Computed values

We ran GW (G0W0 from HSE06) on Pb2ZrSnO6 [P4/mmm] and found that its energy at which optical absorption first reaches 10 per micrometre is 4.527 eV, its reflectivity at 589 nm is 16.77 %, its optical constant n at 589 nm is 2.387, its k at 589 nm is 0.000, its optical constant n at 193 nm is 2.473 and its k at 193 nm is 1.297.
When cubic BN is calculated with RS-DDH, the energy at which optical absorption first reaches 10 per micrometre is 11.08 eV, the reflectivity at 589 nm is 11.41 %, the optical constant n at 589 nm is 2.020, the k at 589 nm is 0.000, the optical constant n at 193 nm is 2.173 and the k at 193 nm is 0.000. Experiment gives it a refractive index of 2.1 (zincblende, 300 K).